Computed values

* am-HfO$_2$ with a surface OH concentration of 6.7 per nm², surface Hf atom (bonded to 6 O, and to O of the adsorbate; 3.2 Å below the adsorbate-free surface's top heavy atom) beside intact adsorbed HCOOH, 0.84 nm⁻² coverage: r2SCAN ΔSCF on r2SCAN+rVV10 geometries (remark: its lab check passed, but had no case like this; one small patch, and a learned potential made the glass; at best metastable, as a reacted form is lower; less sure for a transition metal in a compound) XPS chemical shift of Hf 4f7/2 from the substrate component 0.40 eV, Hf 4f7/2 initial-state shift vs. the substrate line 0.29 eV, final-state relaxation term in BE(Hf 4f7/2) − BE(substrate Hf 4f7/2) 0.11 eV